First-principles data

## BaZnPF in P4/nmm
HSE06 results
remark: with a line 85% as strong at 225 cm⁻¹
frequency of the strongest Raman line in HSE06: 200 cm⁻¹